| Crystal | Space group | Case | Functional | Result |
|---|---|---|---|---|
| NaYPuBr₆ | P3̄1c | - | r2SCAN+U | ΔE_hull 1 meV/atom; D_calc 4.51 g/cc |
| C₁₀H₉ClN₄S | P1̄ | - | r2SCAN+rVV10 | VB1–VB2 splitting 0.09 eV |
| ZnTeO4 | C2/c | - | r2SCAN meta-GGA | electron band mass 0.36 mₑ |
| Cu₅Sn | Cmmm | - | r2SCAN meta-GGA | ρλ figure of merit along the worst transport axis 9.13 ×10⁻¹⁶ Ω m² |
| C₁₂H₁₈Fe₃N₄O₁₈ | P1̄ | - | r2SCAN+U+rVV10 | distance between the nearest hydrogen and oxygen atoms 0.97 Å; distance between the nearest hydrogen and carbon atoms 1.08 Å; distance between the nearest carbon and oxygen atoms 1.24 Å; distance between the nearest nitrogen and carbon atoms 1.33 Å; distance between the nearest iron and oxygen atoms 2.02 Å |
| LaScTeO₆ | P3̄1c | - | r2SCAN shifted to the HSE06 gap | n⊥c (λ = 589 nm) 1.93; refractive index nc at 589 nm 1.88 |
| Ag₃InGa₂ | Pmmn | - | r2SCAN meta-GGA | imaginary part of the interband dielectric function at 3 eV 11; imaginary part of the interband dielectric function at 5 eV 3.0 |
| MgAg₂Al | P4/mmm | - | r2SCAN meta-GGA | ΔEf -0.13 eV per atom |
| CoPd₂Sn₆ | P2₁/c | - | r2SCAN meta-GGA | magnitude of the Co spin magnetic moment with spin-orbit coupling 0.73 μB |
| Na₂BeSiO₄ | P2₁/c | - | r2SCAN meta-GGA | ΔEf -2.68 eV per atom |
| Rb₂Au₂Sn | C2/c | Mössbauer hyperfine parameters of 119Sn | r2SCAN meta-GGA | Sn isomer shift relative to CaSnO₃ or SnO₂ 2.24 mm/s; quadrupole splitting (QS) at the Sn site -1.06 mm/s; electric field gradient Vzz at Sn 12.6 ×10²¹ V/m²; asymmetry parameter η of the Sn EFG tensor 0.32 |
| Hf₂Pt₉In | P4/mmm | - | r2SCAN meta-GGA | In 5p PDOS per atom integrated over occupied states 2.1; centroid of the occupied In 5p PDOS (EF = 0) -4.75 eV |
| GdThAs₂ | R3̄m | - | r2SCAN+rVV10 | ΔEf -1.70 eV per atom |
| Sr₂Ag₂Ge | C2/m | - | r2SCAN meta-GGA | density of states at the Fermi energy 0.53 per eV per atom |
| MgRh₆Ge₄ | P6̄m2 | - | r2SCAN meta-GGA | lightness (L*) 76; color coordinate a* -2; yellowness (b*) 4; chroma (C*ab) 5 |
| BaBiRuO₆ | P312 | - | r2SCAN meta-GGA | net magnetic moment μ 0.00 μ_B/atom |
| Sc₂AuSi₂ | C2/m | - | r2SCAN meta-GGA | lightness (L*) 75; color coordinate a* -2; yellowness (b*) 2; chroma (C*ab) 3 |
| manganese(III) hydrogen diphosphate | P2₁/c | - | r2SCAN+U | H quadrupolar coupling constant CQ (absolute value) 0.167 MHz; highest nuclear quadrupole resonance frequency of hydrogen 0.129 MHz |
| C₆H₉N₃O₅S | Cc | - | r2SCAN+rVV10 | ΔEf -0.34 eV per atom |
| La₂SbTe | R3̄m | - | r2SCAN+rVV10 | volume per atom 34.3 Å³ per atom |
| Cs₃RbMo₂S₈ | P3̄m1 | - | r2SCAN+rVV10 | hole eff. mass (ab plane) 2.2 mₑ; mh* (∥ c) 11 mₑ |
| MgPd₂Zn₅ | Pbam | - | r2SCAN meta-GGA | small-sphere absorption in water over the 400–700 nm range 23 μm²/μm³; small-sphere absorption in water over the 700–1350 nm range 1.8 μm²/μm³ |
| PuBr₂ | P3̄m1 | - | r2SCAN+rVV10 | volume per atom 30.4 Å³ per atom |
| KMoF₄ | P1̄ | - | r2SCAN+U | Bader partial charge averaged over K sites 0.91 e; Bader partial charge averaged over Mo sites 2.18 e; Bader partial charge averaged over F sites -0.77 e |
| KAcCu₂H₆ | C2/c | - | r2SCAN meta-GGA | hole effective mass mh* at 9° from [001] 0.75 mₑ; mh* (∥ b) 1.1 mₑ; effective mass of holes at 9° to the bc-plane normal 1.6 mₑ |
| Y₂RhIrGa₄ | Amm2 | - | r2SCAN meta-GGA | small-sphere absorption in water over the 400–700 nm range 19 μm²/μm³; small-sphere absorption in water over the 700–1350 nm range 6.3 μm²/μm³ |
| NaHg2O2Br | P6222 | - | r2SCAN meta-GGA | Bader partial charge averaged over Na sites 0.89 e; Bader partial charge averaged over Hg sites 0.90 e; Bader partial charge averaged over O sites -1.02 e; Bader partial charge averaged over Br sites -0.65 e |
| BaCaPtAl | R3m | - | r2SCAN+rVV10 | density of states at the Fermi energy 0.75 per eV per atom |
| Rb₂VTe₂S | P1̄ | - | r2SCAN+rVV10 | volume per atom 36.7 Å³ per atom |
| Ni₂MnIn | I4/mmm | - | r2SCAN meta-GGA | electric field gradient Vzz at Ni -2.45 ×10²¹ V/m²; asymmetry parameter η of the Ni EFG tensor 0.00; Ni quadrupolar coupling constant CQ (absolute value) 9.61 MHz; highest nuclear quadrupole resonance frequency of nickel 4.81 MHz; electric field gradient Vzz at Mn -0.08 ×10²¹ V/m²; asymmetry parameter η of the Mn EFG tensor 0.00 |
| ThMgZn₄ | P6/mmm | - | r2SCAN meta-GGA | Bader partial charge averaged over Th sites 1.58 e; Bader partial charge averaged over Mg sites 1.56 e; Bader partial charge averaged over Zn sites -0.79 e |
| LaNiIr2Al4 | R-3m | - | r2SCAN meta-GGA | small-sphere absorption in water over the 400–700 nm range 21 μm²/μm³; small-sphere absorption in water over the 700–1350 nm range 5.6 μm²/μm³ |